Q: What does PBEsol give for trigonal ZnGeSe (space group P3m1, trigonal)?
A: The bulk modulus is 64 GPa.

Task: estimate the PET-OMAD-S (machine-learned potential) result for orthorhombic Mg2CdSe2Te (space group Cmc21, orthorhombic).
Answer: bulk modulus 43 GPa

Q: What does PET-OMAD-S (machine-learned potential) give for hexagonal Pt2Pd7 (space group P-62m, hexagonal)?
A: The bulk modulus is 210 GPa.

Task: estimate the Stillinger-Weber (force field) result for monoclinic Zn3STeSe (space group Cc, monoclinic).
Answer: bulk modulus 81 GPa